Q: What does HSE03 give for a slab cut parallel to the (110) plane of MgMnAu2 (~9 Å thick, outermost Mg replaced by Al)?
A: The D(E) averaged from about 0.2 eV below to about 0.2 eV above EF is 0.298 states/eV per atom, the degree of spin polarisation around EF is -14.40 % and the highest spin moment of any atom is 4.603 Bohr magnetons.

Task: estimate the r²SCAN+D3(BJ)-ATM result for a (0001)-oriented surface of MoZn3 (P63/mmc) (slab thickness = 6.6 Å).
Answer: surface energy σ 2.04 J/m2

Q: What does PBE0 give for As replacing P (AsP) (site 2 of 2) in Ga3NP2 (R3) (on 1 of 8 sublattice sites)?
A: The calculated largest gap near EF is 1.005 eV and the calculated highest occupied to lowest unoccupied eigenvalue gap is 1.005 eV.

Q: What does MACE-MPA-0+D3(BJ) (machine-learned potential) give for a neutral La vacancy in LaSeCl (Pnma) (24-atom cell, from the pure elements)?
A: The E_f is 7.92 eV.

Task: estimate the r²SCAN result for YMoN3 (C2/c).
Answer: enthalpy of formation -1.12 eV/atom

Q: What does r²SCAN give for a (101) film of BaRu2As2 (about 8 Å thick (on the ordered crystal's own axes), with Sb for the outermost As)?
A: The D(E) averaged from about 0.2 eV below to about 0.2 eV above EF is 0.861 states/eV per atom.

Q: What does PBEsol give for Ti6CO2 (Pnnm)?
A: The calculated band-gap energy is 0.00 eV.

Q: What does SevenNet-0 (machine-learned potential) give for a neutral vacancy on the Pd sublattice (VPd) (site 1 of 5) in ZrPd12Bi3 (P4/mmm) (32-atom cell, chemical potentials of the pure elements)?
A: The E_f is 1.63 eV.

Task: estimate the r²SCAN result for S replacing F (SF) in CsHgFCl2 (P21/m) (on 1 of 6 sublattice sites).
Answer: cell spin magnetic moment 1 Bohr magnetons and highest spin moment of any atom 0.545 Bohr magnetons

Q: What does r²SCAN+D3(BJ)-ATM give for a neutral vacancy on the vanadium sublattice (v_V) (4-fold site) in MgV4O10 (P-1) (30-site supercell)?
A: The cell spin magnetic moment is 1 Bohr magnetons and the highest spin moment of any atom is 0.679 Bohr magnetons.

Q: What does PBEsol give for a neutral vacancy on the Al sublattice (VAl) in Nb2CuAl3 (R-3m) (24-atom cell, chemical potentials of the pure elements)?
A: The E_f is 3.02 eV.

Task: estimate the HSE06 result for Se replacing O (SeO) (site 2 of 2) in AuPO4 (C2/c) (with 12.5% selenium).
Answer: calculated highest occupied to lowest unoccupied eigenvalue gap 2.453 eV